Calculated properties

Formula  Space group  System  Functional  Remark  Result  observed
InCdIr4Sr4Si2  I4mm, no. 107  -  DFT (r2SCAN)  -  volume 24.4 Å³ per atom  -
La2AlIn3Te6  Cm  -  vdW-DF3-opt1  -  computed band gap 0.00 eV  -
CoAl4  I4/mmm  -  DFT (r2SCAN)  -  density of states within about 0.2 eV of the Fermi level 0.386 states/eV per atom; Drude plasma energy (mean over directions) 6.541 eV; Drude plasma energy (in the basal plane) 6.871 eV; Drude plasma energy (along c) 5.825 eV; resistivity times mean free path, ρλ (mean over directions) 9.770 10⁻¹⁶ Ω m²; resistivity times mean free path, ρλ (in the basal plane) 9.080 10⁻¹⁶ Ω m²  -
HgLaMg2P3  P6_3/mmc, no. 194  uniaxially strained by +1.2% along [11-20]  DFT-PBEsol  -  energy relative to the unstrained cell 0.728 meV/atom; uniaxial stress, positive in tension 1.073 GPa  -
V3AlO6  R3, no. 146  -  SOGGA  not the ground state  net magnetic moment 0.60 μB per atom  -
InNaSe2  I-42d, no. 122  at the lattice parameters of NaGaSe2  vdW-DF-cx  -  computed smallest direct gap 1.700 eV  -
Ge5SnS5Te  P3m1, no. 156  -2.4% biaxial strain parallel to (0001)  rVV10  -  lattice constant a 3.749 Å; lattice constant c 24.30 Å; density 4.322 g/cm³; mean distance to the nearest neighbour 2.598 Å; shortest distance from Sn to its first shell of neighbours 2.931 Å; longest distance from Sn to its first shell of neighbours 2.931 Å  -
CuAgF6  R-3, no. 148  -1.2% biaxial strain parallel to (11-20)  DFT (r2SCAN)  -  volume 12.2 Å³ per atom  -
Hg4Zn2Se5Te  P3m1, no. 156  -  SOGGA  without LO-TO splitting  highest zone-center phonon frequency 218 cm⁻¹  -
perovskite MgGeO3  Pnma  -  DFT (r2SCAN)  -  lowest optical phonon at the zone centre (negative if imaginary) -33.46 cm⁻¹; mean electronic relative permittivity 3.714; long-wavelength refractive index (mean over directions) 1.927  MgGeO3 (phase not stated): refractive index 1.755 (at 589 nm, middle principal value)
Zn3HgSe3Te  P3m1, no. 156  -  r²SCAN+rVV10  -  volume 25.3 Å³ per atom  -
IrSi2  Fm-3m, no. 225  -  DFT-PBEsol  -  resistivity at 300 K 18.6 μΩ cm  -
PbVAsO6  P312  -  PET-OMat-S (machine-learned potential)  -  elastic constant C44 40.75 GPa; Poisson's ratio (Hill average) 0.303; longitudinal speed of sound in a polycrystal 5.374 km/s; transverse speed of sound in a polycrystal 2.857 km/s; elastic Debye temperature 400.9 K  -
PtPd5Ta4  Cmmm, no. 65  -  r²SCAN+SOC  -  volume 15.9 Å³ per atom  -
TaWRu4Rh2  C2/m  -  hybrid DFT (HSE06)  -  density of states within about 0.2 eV of the Fermi level 0.642 states/eV per atom  -
Ca2Sr2IBr7  Cm, no. 8  -  MACE-MPA-0+D3(BJ) (machine-learned potential)  -  shear modulus (Hill average) 6.64 GPa; Young's modulus (Hill average) 17.18 GPa; highest zone-centre vibration of the computed cell 206.7 cm⁻¹; energy of mixing from SrCaI4 and SrCaBr4 in the P2/m structure 2.796 meV/atom; Poisson's ratio (Hill average) 0.293  -